First-principles data

With LAK on r²SCAN geometries, we obtain for a Ga atom (bonded to 4 O at 1.83 to 1.93 Å) in amorphous InGaZnO4 (defect-free, quenched sample 4) (remark: such values missed their lab check; a learned potential made the glass) a gallium-71 quadrupolar coupling C_Q of 20.0 MHz.